DFT results

r2SCAN+rVV10 gives the band of the antisymmetric Rh-Si stretch of SiH bonded to Cl and two Rh (one mode per cell) at the reacting site before the step SiH2Cl* → SiH2* + Cl* (earlier: SiH2Cl2 dissociates at its bond to Cl) on bare Rh(111) (1.0 nm² cell) (remark: not checked against measurements) an infrared intensity I⊥ (per cell, field perpendicular to the surface plane) of 0.2 km/mol.
DD-PBE0 on HSE06 geometries gives a C–vacancy defect pair (CAs–VAs) in GaAs (charge +1, spin 1/2, about Cs symmetry, nucleus: Ga with 1 C at 1.98 Å and 2 As at 2.46 Å, 4.74 Å from the atom with the most spin) (remark: this charge is never the stable one) a Voronoi atomic spin population ρ of 0.036 electrons.
transition-state theory on RPBE//r2SCAN+rVV10 predicts that the reaction O-H* + ZrI4 → O-ZrI3* + HI (first ligand exchange) on hydroxylated m-HfO2(-111) slab carrying 2.3 terminal OH and 2.3 bridging OH groups per square nanometre (A_cell = 1.31 nm²) (remark: r2SCAN+rVV10 missed its lab check on barriers; other bonds change too) has a log₁₀ k from the initial state at 100 °C, with k in s⁻¹ of 1.5.
PBEsol on HSE06 geometries predicts that a Cl–vacancy defect pair (ClO–VO) in monoclinic ZrO2 (charge +2, spin 1/2, on the O site with 3 Zr at a mean 2.09 Å and the O site with 3 Zr at a mean 2.09 Å, about C1 symmetry, nucleus: Zr with 5 O at 2.02 to 2.14 Å and 1 Cl at 2.43 Å, 3.61 Å from the atom with the most spin) (remark: hardly checked against measurements for such a metal; much of the isotropic part may be the PAW potential's error; the isotropic part is numerically unsure by about 3 MHz; the orbital term is left out, and may be large; the isotropic part lacks core polarization) has an isotropic ⁹¹Zr HFCC of -7.14 MHz.
ωB97M-V/C-PCM//B3LYP-D4 gives NH3-assisted hydrolysis of the Si–N bond in the SiCN cluster model Si(CH3)(OH)2-NHSiH3 in aqueous solution (3 additional explicit water molecules, 1 M etchant, associative mechanism) (remark: this method missed its lab check) a Gibbs free energy of association of the separated reactants into the reactant complex at 25 °C of 37.7 kJ mol⁻¹, a Gibbs free energy of the first transition state (Si-O bond formation and H transfer) relative to the separated reactants at 25 °C of 73.4 kJ mol⁻¹, a relative Gibbs energy of intermediate 1 (adduct, 25 °C, separated reactants = 0) of 68.3 kJ mol⁻¹, a relative Gibbs energy of TS2 (hydrogen transfer, 25 °C, separated reactants as zero) of 85.2 kJ mol⁻¹, a ΔG(separated reactants → adduct Int2) at 25 °C of 47.6 kJ mol⁻¹ and a ΔG of the product complex vs. separated reactants (25 °C) of -13.8 kJ mol⁻¹.
r2SCAN+rVV10 gives a 3-atom Pd cluster on β-Si3N4(10-10) with 4.5 NH2 and 4.5 NH per nm² (lowest in energy among the heaped or upright isomers) (remark: may include a change of the surface itself) a min. d(Pd–Pd), intracluster of 2.44 Å, a closest contact with a surface N atom of 2.17 Å, a Bader charge transfer from the cluster to the support (positive when the cluster loses electrons) of -0.26 e, a ms of the cluster (Hirshfeld, net) of 0.0 μ_B and an adhesion energy relative to the free cluster frozen in its supported geometry (positive = bound) of 3.04 eV.
DD-PBE0 on HSE06 geometries gives a C–Y defect pair (CAl–YAl) in α-Al2O3 (R-3c) (charge 0, spin 1/2, about C1 symmetry, nucleus: Al with 6 O at 1.78 to 2.18 Å, 3.16 Å from the atom with the most spin, mean of 2 alike) a Voronoi atomic spin population ρ of 0.007 electrons.
r2SCAN-D4//ωB97X-D3(BJ) predicts that gaseous SeCl(NHtBu) (name: (tert-butylamido)chloroselenium) (remark: not checked against measurements; the ion is at best metastable) has an IE_ad of 7.91 eV.
one-shot HSE06 on r2SCAN+rVV10 orbitals and geometries gives a vacuum-separated Hf0.5Zr0.5O2 (010) slab containing 6 cation planes and constructed from the non-centrosymmetric orthorhombic structure (space group Pca2_1) (polar axis c, Hf and Zr in alternate planes, 2×1 cell, bare, doped with 2 La for Hf and 1 O vacancy per 53 Å² cell, dopants in the outermost cation layer) (remark: the same calculation in r2SCAN+rVV10 missed its lab check; includes a lasting rearrangement of the host; the doped film is only metastable with the dopants in the middle) an E_seg vs. slab center (negative favors segregation) of -0.590 eV per La.
r2SCAN meta-GGA gives B-Gd co-doped wurtzite AlN with 12.5% B and 12.5% Gd on the cation sites (stress-free, single Al36B6Gd6N48 special quasirandom structure, collective polarization reversal through the hexagonal-BN-like intermediate) (remark: not checked against measurements) a barrier height for polarization switching of 295.6 meV per formula unit and an E_reversed − E_initial (dopants fixed in place) of -22.7 meV per formula unit.
r2SCAN ΔSCF on r2SCAN+rVV10 geometries gives a C atom (in C6H5CoO; bonded to H, 2 C and Co; one of 5 alike) of the adsorbed product of the step CoCp(CO)2 → Co(C5H5)(CO)* + CO* on pristine aluminum (111) substrate (0.91 nm⁻² coverage) (remark: not checked against measurements; the product may have lower forms; a charge-transfer final state, so the main line may lie higher) a core-level C 1s binding-energy shift (relative to C bonded to H, 2 C and Co in gaseous CoCp(CO)2, after adding the adsorbate-free surface's work function) of -1.87 eV and a final-state (screening) part of the C 1s shift (relative to C bonded to H, 2 C and Co in gaseous CoCp(CO)2, after adding the adsorbate-free surface's work function) of -2.26 eV.
rev-vdW-DF2 predicts that SiHCl3* → SiHCl2* + Cl* on δ-Ni2Si(100) (b < a < c), Ni-terminated, 13.4 Si nm⁻² precoverage (slab cell with a surface area of 1.05 nm²) has a Si-Cl separation at the saddle point for the dissociating bond of 2.15 Å, an abs(ν_imag) at the TS, rigid slab of 77 cm^-1, a net Bader charge of the adsorbate at the transition state of -0.28 e and a zero-point vibrational energy correction to the forward reaction barrier of -0.01 eV.
TASK predicts that an O vacancy with added S near the interface of monoclinic HfO2(001) on amorphous SiO2 (0.2 Å from interface 1, on the monoclinic HfO2 side) (remark: one site in one model; shallow levels aren't counted; the defect moves or rebonds away from this site; includes a wider rearrangement of the stack) has a stable charge state (EF at VBM of monoclinic HfO2) of 2 e and a thermodynamically stable charge q with EF at EC of monoclinic HfO2 of 0.00 e.
PBEsol on HSE06 geometries gives a Pt–Sn defect pair (PtSi–SnSi) in Si (charge +1, spin 1/2, about Cs symmetry, nucleus: Si with 1 Pt at 2.34 Å and 3 Si at 2.34 to 2.39 Å, 4.04 Å from the atom with the most spin, mean of 2 alike) (remark: the isotropic part lacks core polarization) a ²⁹Si a_iso of -14.4 MHz and a b(²⁹Si) (A∥ = a + 2b) of -5.57 MHz.
r2SCAN meta-GGA predicts that a Ga atom (bonded to 4 O; 3.61 Å from the defect) (the lower in coupling of 2 such) at an O vacancy holding two H (charge +2; as one H on metal and a hydroxyl; the missing O was bonded to 4 In; nearest metals In at 2.1 Å, In at 2.2 Å, In at 2.5 Å, In at 2.6 Å and Ga at 3.6 Å) in amorphous In-Ga oxide (In:Ga = 2:1) (remark: such values missed their lab check; a learned potential made the glass) has a nuclear quadrupole coupling constant C_Q of ⁷¹Ga of 22.1 MHz and an electric-field-gradient (EFG) asymmetry η of 0.09.
r2SCAN meta-GGA gives MgF2 (P42/mnm) (rutile-type structure, shear on (110) along [001], other stresses relaxed) an effective elastic constant of the slowest sound wave at shear strain γ = 24.5% of 3.3 GPa.